DFT results

At the r2SCAN+rVV10 shifted to the HSE06 gap level, C₁₃H₁₀BrNO₂ [P-1, #2] shows a long-wavelength refractive index of 1.88, an electronic dielectric constant of 3.52, a n at 589 nm of 1.97, a double refraction at long wavelengths of 0.444, a birefringence (λ = 589 nm) of 0.561 and an Abbe value of 11. According to DFT (r2SCAN), CoPd₅Pt₆ [Immm, #71] has a magnetic moment per atom of 0.47 μB per atom. At the DFT (r2SCAN) level, Hf2NbNi [P4/mmm] shows an average volume per atom of 17.9 A^3/atom. According to r2SCAN+rVV10, AgCuBrCl2 [P-1] has an effective mass of holes at an angle of 17° to [01−1] of 2.7 m_0, a hole effective mass at 33 degrees from the direction perpendicular to the bc plane of 6.2 m_0 and an effective mass of holes at an angle of 17° to [111] of 22 m_0.